Calculated properties

HSE gives interstitial N complexed with substitutional Sc on the Al site in wurtzite aluminum nitride (charge 0, spin 1/2, about Cs symmetry, nucleus: Al with 5 N at 1.88 to 2.03 Å, 2.01 Å from the atom with the most spin) (remark: the isotropic part lacks core polarization) a ²⁷Al isotropic hyperfine coupling constant of -43.3 MHz and a b(²⁷Al) = (A<sub>∥</sub> − A<sub>iso</sub>)/2 of 1.58 MHz.